[transition-state theory on optB88-vdW//r²SCAN+rVV10] amorphous SiO2 with 4.1 OH per 100 Å² of surface, reaction O-H* + Si3H8 → O-SiH(SiH3)2* + H2, A = 1.45 nm², P = 10 Pa (remark: r2SCAN+rVV10 missed its lab check on sticking probabilities; one patch of a glass that a learned potential made; the slab has a lower form): log10 of the site-normalized net reaction rate in s⁻¹ at 150 °C, with competing channels neglected = -9.5, log10 of the site-normalized net reaction rate in s⁻¹ at 250 °C, with competing channels neglected = -7.9, log10 of the site-normalized net reaction rate in s⁻¹ at 350 °C, with competing channels neglected = -6.8, log10 of the site-normalized net reaction rate in s⁻¹ at 450 °C, with competing channels neglected = -6.0
[transition-state theory on optB88-vdW//r²SCAN+rVV10] bare Cu(111), reaction RuO4 → RuO4* (between the inhibitors) at a full inhibitor layer of butylamine (bound by BuNH2 → C4H10N* + ½ H2; 6.1 per nm²), 1.48 nm² cell, gas at 10 Pa (remark: not checked against measurements; from a constrained structure, not a true saddle; the adsorbed precursor is ionized, so this holds only at about one per cell; the top may be a constrained point on the way into the layer; with estimated vibrations): log10 of the site-normalized net reaction rate in s⁻¹ at 150 °C, with competing channels neglected = -11.1, log10 of the site-normalized net reaction rate in s⁻¹ at 250 °C, with competing channels neglected = -8.9, log10 of the site-normalized net reaction rate in s⁻¹ at 350 °C, with competing channels neglected = -7.3
[transition-state theory on r²SCAN+rVV10] amorphous Al2O3 with 7.2 OH per nm², reaction O-H* + MoOCl4 → O-MoOCl3* + HCl at a full inhibitor layer of acetylacetone (enol) (bound by Hacac + OH* → C5H7O2* + H2O; 3.6 per nm²), less one molecule per cell,, 1.11 nm² cell, gas at 10 Pa (remark: not checked against measurements; from a constrained structure, not a true saddle; one patch of a glass that a learned potential made; the slab has a lower form; with estimated vibrations): log10 of the site-normalized net reaction rate in s⁻¹ at 250 °C, with competing channels neglected = 4.1, log10 of the site-normalized net reaction rate in s⁻¹ at 400 °C, with competing channels neglected = 3.8, log10 of the site-normalized net reaction rate in s⁻¹ at 550 °C, with competing channels neglected = 3.2
[transition-state theory on HSE06-D3(BJ)//r²SCAN+rVV10] a-Si3N4 with 4.3 NH2/nm² and 4.3 NH/nm², reaction [C4H10N]H* + Ru(EtCp)2 → [C4H10N]Ru(EtCp)* + EtCpH (Ru(EtCp)2 = bis(ethylcyclopentadienyl)ruthenium) at a full inhibitor layer of butylamine (bound by BuNH2 → C4H11N*; 1.7 per nm²), A = 1.16 nm², P = 10 Pa (remark: not checked against measurements; a spectator ligand has slipped on or left its metal; an unconfirmed saddle; its edge-sharing tetrahedra may be unusually reactive; one patch of a glass that a learned potential made; other bonds change too; the slab has a lower form; with estimated vibrations): log10 of the site-normalized net reaction rate in s⁻¹ at 150 °C, with competing channels neglected = -32.6, log10 of the site-normalized net reaction rate in s⁻¹ at 250 °C, with competing channels neglected = -26.7, log10 of the site-normalized net reaction rate in s⁻¹ at 350 °C, with competing channels neglected = -22.6
[transition-state theory on r²SCAN+rVV10] clean W(110), reaction Mo(PhEt)2 → C16H19Mo* + H* (by C-H scission; Mo(PhEt)2 = bis(ethylbenzene)molybdenum) at a full inhibitor layer of bis(dimethylamino)dimethylsilane (bound by SiMe2(NMe2)2 → SiC4H12N* + C2H6N*; 1.3 per nm²), less one molecule per cell,, A = 1.48 nm², P = 10 Pa (remark: not checked against measurements; a structure isn't fully relaxed; crowded by its periodic images; with estimated vibrations): log10 of the site-normalized net reaction rate in s⁻¹ at 150 °C, with competing channels neglected = 4.2, log10 of the site-normalized net reaction rate in s⁻¹ at 250 °C, with competing channels neglected = 4.1, log10 of the site-normalized net reaction rate in s⁻¹ at 350 °C, with competing channels neglected = 4.1
[transition-state theory on r²SCAN+rVV10] clean Mo(110), reaction Mo(CO)6 → Mo(CO)5* + CO* at a full inhibitor layer of trimethoxy(phenyl)silane (bound by SiPh(OMe)3 → SiC9H13O3* + ½ H2; 1.3 per nm²), A = 1.54 nm², P = 10 Pa (remark: not checked against measurements; from a constrained structure, not a true saddle; with estimated vibrations): log10 of the site-normalized net reaction rate in s⁻¹ at 150 °C, with competing channels neglected = 4.2, log10 of the site-normalized net reaction rate in s⁻¹ at 250 °C, with competing channels neglected = 4.2, log10 of the site-normalized net reaction rate in s⁻¹ at 350 °C, with competing channels neglected = 4.1
[transition-state theory on rev-vdW-DF2//r²SCAN+rVV10] amorphous HfO2 with 6.7 OH per 100 Å² of surface, reaction [C4H9S]* + Hf(MeCp)2Me2 → Me* + [C4H9S]Hf(MeCp)2Me (Hf(MeCp)2Me2 = dimethylbis(methylcyclopentadienyl)hafnium) at a full inhibitor layer of butanethiol (bound by BuSH + OH* → C4H9S* + H2O; 3.3 per nm²), less one molecule per cell,, A = 1.19 nm², P = 10 Pa (remark: not checked against measurements; one patch of a glass that a learned potential made; with estimated vibrations): log10 of the site-normalized net reaction rate in s⁻¹ at 150 °C, with competing channels neglected = -12.2, log10 of the site-normalized net reaction rate in s⁻¹ at 250 °C, with competing channels neglected = -9.4, log10 of the site-normalized net reaction rate in s⁻¹ at 350 °C, with competing channels neglected = -8.2
[transition-state theory on rev-vdW-DF2//r²SCAN+rVV10] clean Ru(0001), reaction Ru(acac)2(CO)2 → Ru(acac)2(CO)* + CO* (Ru(acac)2(CO)2 = bis(acetylacetonato)dicarbonylruthenium) at a full inhibitor layer of (dimethylamino)trimethylsilane (bound by SiMe3(NMe2) → SiC5H14N* + ½ H2; 1.9 per nm²), less one molecule per cell,, A = 1.57 nm², P = 10 Pa (remark: not checked against measurements; from a constrained structure, not a true saddle; the inhibitors move aside, over an unknown barrier; with estimated vibrations): log10 of the site-normalized net reaction rate in s⁻¹ at 150 °C, with competing channels neglected = 4.1, log10 of the site-normalized net reaction rate in s⁻¹ at 250 °C, with competing channels neglected = 4.1, log10 of the site-normalized net reaction rate in s⁻¹ at 350 °C, with competing channels neglected = 4.0
[transition-state theory on r²SCAN+rVV10] TiN (100), bare, reaction [CH3O]* + HfCl4 → Cl* + [CH3O]HfCl3 at a full inhibitor layer of trimethoxy(propyl)silane (bound by Si(nPr)(OMe)3 → SiC5H13O2* + CH3O*; 1.7 per nm²), A = 1.78 nm², P = 10 Pa (remark: not checked against measurements; from a constrained structure, not a true saddle; in the adsorbed product the ligand only bridges to the surface; its electronic state is in doubt; the top may be a constrained point on the way into the layer; with estimated vibrations): log10 of the site-normalized net reaction rate in s⁻¹ at 150 °C, with competing channels neglected = 3.3, log10 of the site-normalized net reaction rate in s⁻¹ at 250 °C, with competing channels neglected = 2.5, log10 of the site-normalized net reaction rate in s⁻¹ at 350 °C, with competing channels neglected = 2.0